DFT results

Formula  System  Functional  Remark  Result
gaseous PtMe2(PMe3)  name: dimethyl(trimethylphosphine)platinum  ωB97X-D3(BJ)  -  zero-point energy correction 5.116 eV
low-cristobalite SiO2(101) carrying 4.9 single (Q³) SiOH groups per 100 Å²  reaction Y-O-H* + TiCl4 → Y-O-TiCl3* + HCl (next cycle's ligand exchange; following O-H* + YCp3 → O-Y(C5H5)2* + CpH and then O-Y(C5H5)2* + H2O → O-Y(C5H5)(OH)* + CpH and then O-Y(C5H5)(OH)* + H2O → O-Y(OH)2* + CpH; the grafted Y is bonded to three O and one OH of the surface), 1.63 nm² surface cell  r²SCAN+rVV10  a surface group had already gained or lost an atom, unlike in the equation; the starting fragment isn't quite the equation's  TS bond length of the new H-Cl bond 1.63 Å; TS bond length of the new Ti-O bond 1.78 Å; TS bond length of the scissile O-H bond 1.14 Å; TS bond length of the scissile Ti-Cl bond 3.25 Å
surface step Zr(CH3)2* + H* → Zr(CH3)* + CH4* on ZrSi2(021) (Si termination, cell setting c < a < b)  -  optB88-vdW//rev-vdW-DF2  this method puts whole depositions too far uphill  reaction energy E_rxn, non-interacting separate adsorbates 0.03 eV
S on Sb's site in free-standing monolayer antimonene (buckled honeycomb)  -  HSE06  such values missed their lab check  ε(1+/0) − E_v 0.57 eV; E_c − ε(1+/0) 1.23 eV; (+1/0) charge transition level relative to the vacuum level -4.67 eV; ε(0/1-) − E_v 1.48 eV; E_c − ε(0/1-) 0.32 eV; (0/-1) charge transition level relative to the vacuum level -3.76 eV